Computed values

Compound; Space group; System; Method; Result
Co₁₇Sb; Amm2; close dopant pair; r²SCAN; "density of states within about 0.4 eV of the Fermi energy 0.827 states/eV per atom; spin polarization near EF -63.99 %; total spin magnetic moment of the cell 58.57 μB; maximum local spin moment 1.915 μB; E_int of the pair (< 0 for attraction) 0.587 eV"
anticotunnite Li₂O; -; (010) surface plane, 7.7 Å thick layer; PBEsol+D3; electron affinity 1.23 eV
SrS₃; Aea2; -; HSE; calculated energy band gap 2.13 eV
Al₂NiRh; P4/mmm; -; HSE; K0 190 GPa